SiHCl$_3$(ads) → SiCl$_3$(ads) + H(ads) on Mo$_3$Si(110) (Si termination, F precoverage 14.8 nm⁻²), simulation cell of 1.35 nm² in the surface plane by harmonic transition-state theory on r2SCAN+rVV10//rev-vdW-DF2 (remark: the same calculation in rev-vdW-DF2 missed its lab check on clean surfaces' barriers; the surface itself rearranges; the layer rearranges into a higher form than its reference, and a lower one may exist; the layer rearranges into a lower form than its reference; the layer has a lower arrangement that the search missed; counts from the reactant's rearranged layer; the top may be too high, as its layer is in a higher form than the reactant's; may include a further rebuilding of the surface; the barrier may be too low, as DFT didn't follow the whole path) → log10 of the backward rate constant in s⁻¹ (300 °C, per site at unit coverages) 0.6
amorphous Ga-Zn oxide (Ga:Zn = 1:1), O atom (neighbours Ga at 1.87 Å (which has 4 O), Ga at 1.93 Å (4 O), Zn at 1.97 Å (3 O), Ga at 2.19 Å (5 O); 3.08 Å from the defect) at interstitial H (charge -1; as H on metal; nearest metals Zn at 1.6 Å, Zn at 2.2 Å, Zn at 2.4 Å, Zn at 2.8 Å and Ga at 2.8 Å) by LAK on r2SCAN geometries (remark: such values missed their lab check; a learned potential made the glass; usually not the lowest form at this charge; includes a lasting rearrangement of the glass) → quadrupole coupling C_Q of ¹⁷O 2.58 MHz, field-gradient asymmetry η 0.68
gas-phase electron-impact dissociative ionization e + TeF$_6$ → TeF$_5$⁺ + F + 2e by CCSD(T)//ωB97X-D3(BJ) (remark: not checked against measurements) → thermochemical threshold energy at 0 K 14.99 eV
clean Cu(111) + 4.6 Br/nm², recoil ejection of CuBr from the surface, outward-normal kick to the whole CuBr group incl. shared ligands, 9 Cu-Cu and 2 Br-Cu bonds to the surface, Cu 2.02 Å below the highest atom, 0.66 nm² cell, 0 K, single trajectory at 5.127 eV recoil by r2SCAN molecular dynamics → force pulling the CuBr back (at 22.05 fs) 1.65 eV/Å, force pulling the CuBr back (at 43.8 fs) 1.65 eV/Å, force pulling the CuBr back (at 66.62 fs) 1.68 eV/Å, force pulling the CuBr back (at 93.24 fs) 1.57 eV/Å, force pulling the CuBr back (at 128.9 fs) 1.39 eV/Å, force pulling the CuBr back (at 168.9 fs) 1.09 eV/Å
Si(SiH$_3$)$_3$-Cl + HF$_2$⁻ (Si-Cl cleavage in water, cluster model of halogen-etched Si), microsolvated by 3 extra waters, 1 mol/L etchant, associative route by ωB97M-V/SMD//B3LYP-D4 (remark: this method missed its lab check; no saddle was found, so a constrained structure stands in for it) → Gibbs energy of the second transition state relative to the separated reactants (Si-Cl breaks, 25 °C) -12.4 kJ/mol
amorphous multicomponent oxide with In, Ga and Zn cations in a mole ratio of 1:3:6, O atom (bonded to 1 Ga and 2 Zn; to 1 Ga and 3 Zn without the defect; 1.77 Å from the defect) at interstitial H (charge +1; as a hydroxyl; nearest metals Zn at 2.3 Å, Zn at 2.4 Å, Zn at 2.5 Å, Zn at 2.6 Å and In at 2.8 Å) by r²SCAN (remark: such values missed their lab check; a learned potential made the glass; includes a lasting rearrangement of the glass) → quadrupole coupling C_Q of ¹⁷O 4.96 MHz, field-gradient asymmetry η 0.61
ZB GaAs, S$_{\mathrm{As}}$–V$_{\mathrm{Ga}}$ center, charge -1, spin 1/2, about Cs symmetry, nucleus: Ga with 4 As at 2.44 to 2.47 Å, 2.44 Å from the atom with the most spin, mean of 2 alike by PBEsol on HSE06 geometries → net spin on the atom (in its Voronoi cell) 0.009 electrons
amorphous In-Ga-Zn oxide (In:Ga:Zn = 1:4:1), Ga atom (bonded to 4 O; 3.84 Å from the defect) at an O vacancy holding two H (charge +2; as one H on metal and a hydroxyl; the missing O was bonded to 2 Ga and 1 Zn; nearest metals Ga at 1.8 Å, Ga at 1.9 Å, Zn at 2.6 Å, Ga at 2.9 Å and Ga at 3.7 Å) by LAK on r2SCAN geometries (remark: such values missed their lab check; a learned potential made the glass) → quadrupole coupling C_Q of ⁷¹Ga 21.0 MHz